DFT results

Formula	Symmetry	Functional	Result
cubic HfTiCoIr	#216	DFT (r2SCAN)	wavelength (dip in reflectance) 630 nm; reflectance (dip in reflectance) 42 %
monoclinic Ba6SrMg2	#12	DFT (r2SCAN)	nearest neighbours (Ba–Mg) 3.81 Å; nearest neighbours (Sr–Mg) 3.83 Å
cubic Cu2ZrGa	#225	DFT (r2SCAN)	nearest neighbours (Cu–Ga) 2.68 Å; nearest neighbours (Cu–Zr) 2.68 Å
Co3Ir	Pmmm	DFT (r2SCAN)	electrons per atom (filled shells, Co 3d) 7.7; band centre from the Fermi level (filled shells, Co 3d) -2.98 eV; electrons per atom (filled shells, Ir 5d) 8.1; band centre from the Fermi level (filled shells, Ir 5d) -3.52 eV